compound; symmetry; case; functional; remark; result
amorphous phase of In-Ga-Zn-O with 2:1:2 cation stoichiometry; -; "Zn atom (bonded to 4 O; 3.48 Å from the defect) at an O vacancy (charge +2; the missing O was bonded to 3 In; nearest metals In at 2.3 Å, In at 2.4 Å, In at 2.5 Å, Zn at 3.2 Å and In at 3.4 Å)"; HSE06 on r2SCAN geometries; "such values missed their lab check; a learned potential made the glass; includes a lasting rearrangement of the glass"; electric quadrupole interaction constant C_Q(⁶⁷Zn) -19.6 MHz
BHOC(CH3)(CHC(CH3)(O))* → BOC(CH3)(CHC(CH3)(O))* + H* on Ir(100); -; -; harmonic transition-state theory on RPBE//rev-vdW-DF2; the saddle is mainly another motion than the bond's breaking; "log10 of the forward rate coefficient in s⁻¹ at 200 °C 12.6; log10 of the forward rate coefficient in s⁻¹ at 300 °C 12.7; log10 of the forward rate coefficient in s⁻¹ at 400 °C 12.7; common logarithm of the rate constant of the back reaction in s⁻¹ per site, at 300 °C and unit coverages 2.6"
clean C54 TiSi2(001) surface; -; "surface Si atom (bonded to Si and 4 Ti, and to C of the adsorbate; 0.1 Å above the adsorbate-free surface's top heavy atom) beside intact adsorbed RuCp2, coverage = 0.64/nm2"; PBEsol ΔSCF on r2SCAN+rVV10 geometries; "its lab check passed, but had no case like this; the thin slab distorts; the surface is metastable, as it has a lower form; partly dissociated, with a bond stretched by over 18%; a bond of the surface opens"; "Si 2p3/2 binding energy (referenced to the Fermi level, calibrated to one measured line) 99.45 eV; XPS chemical shift of Si 2p3/2 from the substrate component 0.29 eV"
BH2 on B/Ru(10-15) at an B precoverage of 11.8 atoms/nm²; -; A = 1.35 nm²; r2SCAN+rVV10//rev-vdW-DF2; the same calculation in rev-vdW-DF2 missed its lab check on clean surfaces; "formation energy relative to BH3(g) and H2(g) -2.45 eV; adsorption energy relative to that on the clean surface (positive = destabilized) 0.48 eV"
NaCl; Fm-3m, #225; under (001)[110] shear, all other stress components relaxed; RPBE; the same calculation in r2SCAN missed its lab check; ideal shear strength (first maximum of the true stress) 2.18 GPa
gaseous MnCp(CO)(NH3)⁻; -; quartet, in loosely held pieces, anion of: ammine(carbonyl)(cyclopentadienyl)manganese; ωB97X-D3(BJ); -; vibrational zero-point energy 3.416 eV
Ta on Mo's site in free-standing monolayer MoS2 (2H) under 2% biaxial compression; -; -; HSE06; "depends on the cell's size; such values missed their lab check"; "ε(1+/0) − E_v -0.23 eV; E_c − ε(1+/0) 2.73 eV; vacuum-aligned ε(+1/0) -6.51 eV"
alpha-Al2O3; R-3c; C on Al's site next to Zn on Al's site, charge +1, C1 symmetry, local vibrational mode: the 3rd highest of 3, mostly of atoms other than the defect's C; r²SCAN; -; "fraction of the mode's kinetic energy on an O atom 1.30 Å from the defect's C (larger fraction of 2 such atoms) 0.34; fractional contribution to the mode's kinetic energy from the smaller contributor of 2 oxygen atoms 1.30 Å from the defect's carbon 0.33; normalized kinetic energy distribution (KED) weight in the mode for a neighboring O atom 1.28 Å away from the defect's C 0.32"
hexagonal La2O3 with a bare (0001) surface; -; "surface O atom (bonded to 4 La; 0.7 Å below the adsorbate-free surface's top heavy atom) beside intact adsorbed aniline, coverage = 0.83/nm2"; HSE06 ΔSCF on r2SCAN+rVV10 geometries; "its lab check passed, but had no case like this; a little less sure, as it converged slowly"; O 1s binding energy (referenced to the vacuum level of the adsorbate-free surface, calibrated to one measured line) 532.93 eV
amorphous In-Zn-O with In:Zn = 1:3; -; O atom (bonded to 2 In and 2 Zn at 1.96 to 2.18 Å), defect-free quenched configuration #6; LAK on r2SCAN geometries; "such values missed their lab check; a learned potential made the glass"; ¹⁷O quadrupolar coupling constant C_Q 1.02 MHz
α-cristobalite SiO2(101) slab bearing 4.9 single silanols (≡Si-OH) per square nanometer of surface; -; "band of the rock of CH3 bonded to Si (mixed with the antisymmetric Si-C stretch of CH3 bonded to Si; motion of the slab's own bonds; the 3rd highest in wavenumber of 3 such; 2 modes per cell) at the reacting site before the step O-SiMe3* + ZrCp(NMe2)3 → O-Zr(C5H5)(NMe2)2* + SiMe3(NMe2) (earlier: SiMe3(NMe2) binds at O-H and loses NMe2 as HNMe2), simulation cell of 1.6 nm²"; r2SCAN+rVV10; "such values missed their lab check in r2SCAN+rVV10; less sure, as it couples to atoms that were held"; "lower end of the band's harmonic frequency range 665 cm-1; highest harmonic normal-mode frequency within the band 694 cm-1"
bare Al(111) slab; -; "surface Al atom (bonded to 5 Al, and to O and C of the adsorbate; 0.4 Å above the adsorbate-free surface's top heavy atom) beside reacted Mo(CO)6 (split into C6MoO5 (on Al) and O (on Al)), coverage = 0.91/nm2"; r2SCAN+rVV10; other products may be lower; "shortest Al-Al bond distance 2.78 Å; longest Al-Al bond distance 2.98 Å; substrate–adsorbate bond distance d(Al–O) 1.83 Å; substrate–adsorbate bond distance d(Al–C) 1.92 Å"
extra O atom at an interstitial site near the amorphous HfO2/amorphous In2O3 interface; -; d = 5.0 Å from interface 2 (a-In2O3 side), In_2O_1 neighbour shell at q = +2, In_3 at q = -2, E_F = E_V of a-In2O3, O2 molecule reservoir; HSE06; "one site in one model; its depth differs with its charge; not checked against measurements"; defect formation energy in charge state +2 -2.33 eV
HfZrO4; Pc; Sb on Hf's site, polar orthorhombic phase, Hf and Zr in alternate (001) planes, charge 0, spin 1/2, about C1 symmetry, nucleus: Hf with 7 O at 2.06 to 2.26 Å, 3.69 Å from the atom with the most spin; HSE06; "this charge is never the stable one; the isotropic part lacks core polarization"; "smallest-magnitude principal value of the ¹⁷⁷Hf hyperfine tensor 3.40 MHz; intermediate-magnitude principal value of the ¹⁷⁷Hf hyperfine tensor 3.77 MHz; ¹⁷⁷Hf principal hyperfine coupling constant (largest in magnitude) 5.52 MHz"
alpha-GaN; -; N self-interstitial paired with Ga-site Sc, charge 0, spin 1/2, about C1 symmetry, nucleus: Sc with 5 N at 2.01 to 2.16 Å, part of the defect, 2.01 Å from the atom with the most spin; HSE06; -; "∫(ρ↑ − ρ↓) dV over the atom's Voronoi cell -0.005 electrons; PAW-sphere s spin population of the atom -0.001 electrons; PAW-sphere p spin population of the atom 0.001 electrons; d-projected spin magnetization within the atom's PAW sphere -0.010 electrons"
silicon vacancy close to the interface between an Al2O3 overlayer and 4H-SiC(0001); -; distance 3.3 Å into the 4H-SiC layer from interface 1, 4H-SiC Si-face (0001) / Al2O3, site with 4 bonds to C; HISS; "one site in one model; shallow levels aren't counted; the defect moves or rebonds away from this site"; "thermodynamically stable charge state with E_F at the 4H-SiC valence band maximum 2 e; q at E_F = E_CBM (4H-SiC) -3 e"
Si(111), with one H on each top Si atom, then modified (added HF: 2.6 per nm²); -; recoil ejection of F from the surface, kick along the outward normal to the F atom, which has 1 F-Si bond to the surface and is outermost, 1.15 nm² cell at 0 K, one trajectory after a recoil of 4.881 eV, the departing fragment being the kicked atoms with any ligands that hung on them, less any that have broken away; r2SCAN molecular dynamics; -; "normal-component kinetic energy of the leaving fragment at 7.88 fs 3.95 eV; normal-component kinetic energy of the leaving fragment at 16.75 fs 2.17 eV; normal-component kinetic energy of the leaving fragment at 33.25 fs 0.17 eV; normal-component kinetic energy of the leaving fragment at 55.75 fs 0.88 eV; normal-component kinetic energy of the leaving fragment at 142.75 fs 0.07 eV"
the transition state of the gas-phase protolysis Ta(NH2)Br4 + NH3 → Ta(NH2)2Br3 + HBr; -; singlet path, step 1 of 2; ωB97X-D3(BJ); -; "absolute value of the imaginary frequency 79 cm-1; Hirshfeld group charge Q of the atoms originating from the first reactant -0.21 e"
amorphous In-Ga-Zn oxide (In:Ga:Zn = 5:1:6); -; O atom (bonded to 2 In, 1 Ga and 1 Zn at 1.95 to 2.27 Å), defect-free, quenched sample 6; r2SCAN with semicore states; "such values missed their lab check; a learned potential made the glass; the sign means little, as η is near 1"; ¹⁷O quadrupolar coupling constant C_Q 2.20 MHz
amorphous In-Ga-O with In:Ga = 1:1; -; "In atom (bonded to 6 O; 2.67 Å from the defect) at an O vacancy holding one H (charge +1; as H on metal; the missing O was bonded to 3 In and 1 Ga; nearest metals In at 2.5 Å, In at 2.5 Å, In at 2.7 Å, Ga at 2.7 Å and In at 3.0 Å)"; r²SCAN; "not checked against measurements; a learned potential made the glass; includes a lasting rearrangement of the glass; without the cell's charged background, about 0.2 eV higher per unit of positive charge; with the core hole its sign may differ"; "initial-state ΔBE(In 1s) vs. the In mean in the defect-free film 0.28 eV; initial-state contribution to the In 1s binding energy shift, referenced to the same atom with no defect present 0.18 eV"
zincblende GaAs; F-43m, #216; H interstitial paired with As-site O, total magnetic moment 1 μB for q = +1 and 0 μB for q = 0, metastable configuration at q = 0; HISS; "one charge is never the lowest (negative U); it has rearranged away from the named sites; one vibration describes it poorly; such barriers missed their lab check, and real ones can be far lower"; ΔE_b for hole capture, q = 0 (classical, from potential energy curves along the configuration coordinate) 0.03 eV
HfSiO4; I41/amd; Al on Si's site next to interstitial H, charge -1, spin 1/2, about C1 symmetry, nucleus: Hf with 8 O at 2.11 to 2.27 Å, 4.17 Å from the atom with the most spin; r2SCAN on HSE06 geometries; this charge is never the stable one; ∫(ρ↑ − ρ↓) dV over the atom's Voronoi cell 0.007 electrons
In vacancy near the interface of HfO2 on an In-terminated InAs(001) surface; -; 6.7 Å into the InAs from interface 2, the lower cation-terminated (001) face of InAs against HfO2, at a site bonded to 4 As; HISS; "one site in one model; a broken-symmetry spin state; the same calculation in HSE06 missed its lab check"; Hubbard U of the defect level, U_eff, with q = -2 as the middle charge state 0.39 eV
substitutional hydrogen on an oxygen site, H_O, in amorphous indium hafnium zinc oxide (In:Hf:Zn = 3:1:2); -; -; HISS; "a learned potential made the glass; not checked against measurements; some of its traps are shallow in r2SCAN, and may ionise in a larger cell; at some sites another trap is over 1 eV lower"; "SD of the (+1/-1) CTL over sites 0.41 eV; standard deviation over sites of the transition level ε(+1/-1), including any exothermic hop at each charge 0.35 eV"
monoclinic-phase HfO2(-111) without adsorbates; -; one impact of a neutral 25 eV Xe atom, impacting along the normal, in-plane distances 0.80 Å from O (1.2 Å below the top) and 1.59 Å from Hf (1.2 Å below the top), at 0 K, when the force on the projectile peaks; r2SCAN molecular dynamics; one trajectory, not a mean; "force acting on the projectile 25.3 eV/Å; internuclear distance between the projectile and the closest Hf atom 2.10 Å; depth of the incident particle beneath the highest host atom (negative when above) -0.09 Å; E_kin of the projectile 7.96 eV"
Ta(CH3O)4 adsorbed on Al-terminated Al3Ta(110) precovered with 10.8 O per nm²; -; A = 1.4 nm²; rev-vdW-DF2; "the surface itself rearranges; the layer rearranges into a lower form than its reference; the layer has a lower arrangement that the search missed"; "total net Bader charge summed over the adsorbate atoms -1.41 e; adsorption-induced work function change -1.68 eV; harmonic ν_max of the adsorbate 3038 cm-1"
amorphous phase of In-Ga-Zn-O with 1:3:2 cation stoichiometry; -; "Zn atom (bonded to 4 O; 3.78 Å from the defect) at an O vacancy holding one H (charge -1; as H on metal; the missing O was bonded to 2 In, 1 Ga and 1 Zn; nearest metals Ga at 2.1 Å, In at 2.2 Å, Zn at 2.2 Å, In at 2.4 Å and Zn at 3.2 Å)"; r²SCAN; "such values missed their lab check; a learned potential made the glass; it may ionize in a larger cell; metals trap two of the electrons, and in HSE06 such forms are almost never as stable as charge +1; the sign means little, as η is near 1"; "electric quadrupole interaction constant C_Q(⁶⁷Zn) -21.8 MHz; asymmetry η_Q of the quadrupole coupling tensor 0.90"
BN; -; lattice N atom given an initial recoil energy, h-BN structure, bonded to 3 B, 192-atom cell, 0 K, r2SCAN+rVV10 lattice parameters, PKA direction [0.16 -1 0.84 0.47] in four-index notation, 60° off-bond, 1.0 Å impact parameter on the N atom 4.2 Å ahead, individual trajectory, recoil energy 24.8 eV; r2SCAN molecular dynamics; -; "recoil atom displacement after 27.23 fs 2.90 Å; recoil atom displacement after 39.53 fs 3.38 Å; recoil atom displacement after 60.14 fs 4.00 Å; recoil atom displacement after 86.36 fs 3.92 Å; recoil atom displacement after 132.57 fs 3.71 Å"
TaSi2; P6222, #180; V in solid solution, element-rich limits at μ_i = μ_i(pure element) or where a vacancy formation energy reaches zero, other compounds neglected; RPBE on r2SCAN geometries; "the same calculation in r2SCAN missed its lab check; this route is in doubt"; "equilibrium activation energy for diffusion by the Ta vacancy mechanism, relative to its most stable site (Ta-rich limit) 8.24 eV; equilibrium activation energy Q for diffusion via Ta vacancies in the Si-rich limit, measured from its lowest-energy site 6.91 eV"
thermal ALD of Cu on Cu(111) from Cu(hfac)(cod), then O2, then H2; -; doses: 10 Pa for 2 s then 100 Pa for 10 s then 100 Pa for 10 s, with 5 s purges, cod: 1,5-cyclooctadiene, hfac: hexafluoroacetylacetonate; a mean-field microkinetic model on RPBE//rev-vdW-DF2 (worse than guessing on published processes); "this model missed its lab check; the precursor already loosens a ligand as it lands; the model has no sink for the precursor's carbon, so any that stays limits growth; saturation is unsure, as dense layers rebuild the surface; no growth of Cu; that may be false, as this functional puts deposition too far uphill"; "net per-cycle Cu growth at 300 °C 0.00 atoms/nm²; net per-cycle Cu growth at 400 °C 0.00 atoms/nm²"
amorphous In-Ga-O with In:Ga = 2:1; -; "In atom (bonded to 5 O; 3.45 Å from the defect) at interstitial H (charge -1; as H on metal; nearest metals In at 1.8 Å, In at 2.0 Å, In at 2.1 Å, Ga at 3.2 Å and In at 3.5 Å)"; LAK on r2SCAN geometries; "such values missed their lab check, which had only other elements; a learned potential made the glass; usually not the lowest form at this charge"; ¹¹⁵In C_Q -349 MHz
ScF3(100) surface at a six-coordinate site; -; reaction Sc(HCOO)3* → Sc vacancy + Sc(HCOO)3(g) at a top Sc atom (originally bonded to 6 F), cell area 1.62 nm²; ωB97M-V//r2SCAN+rVV10; "not checked against measurements; a state may be metastable; includes a rearrangement of the surface; the vacancy's form may be peculiar to r2SCAN+rVV10"; desorption energy of the volatile etch product 5.08 eV